Calculated properties

Q: What does r2SCAN+rVV10 give for Co1 Ir1 Te4 (P2/m)?
A: The elastic constant (C46) is 10.7 GPa.

Task: estimate the r2SCAN meta-GGA result for Ag6 F2 S1 Se1 (P1).
Answer: elastic constant (C44) 14.4 GPa, elastic constant (C55) 9.7 GPa, elastic constant (C66) 3.0 GPa, elastic constant (C14) -6.4 GPa, elastic constant (C15) -1.1 GPa and elastic constant (C16) 1.8 GPa

Task: estimate the r2SCAN+rVV10 result for monohydrocalcite (CaCO3·H2O).
Answer: elastic constant (C15) 1.9 GPa

Q: What does r2SCAN+U give for Fe1 Mn1 O6 Y2 (P2_1/c)?
A: The elastic constant (C46) is -3.9 GPa.